DFT results

Pt3Ni5Si4 (P3m1) | SevenNet-0 (machine-learned potential) | bulk modulus K: 131 GPa
Re2RuPtSi2 (Pmn21) | SevenNet-0 (machine-learned potential) | bulk modulus K: 124 GPa
Al5GaP3As3 (Cm) | PET-MAD-S 1.6 (machine-learned potential) | bulk modulus K: 72 GPa
ordered In0.5Ga0.5P0.25Sb0.125As0.625 (Fmm2) | PET-OMat-S (machine-learned potential) | bulk modulus K: 53 GPa
Sc2In2Al3N7 (R3m) | MACE-MPA-0+D3(BJ) (machine-learned potential) | bulk modulus K: 225 GPa
YTaBr5Cl3 (P1) | PET-OMat-S+D3(BJ) (machine-learned potential) | bulk modulus K: 11 GPa
ZrTiLi2 (Imma) | PET-OMat-S (machine-learned potential) | bulk modulus K: 30 GPa
chalcopyrite copper indium ditelluride | CHGNet 0.3.0 (machine-learned potential) | bulk modulus K: 41 GPa; vs experiment: bulk modulus = 45.4 GPa (chalcopyrite)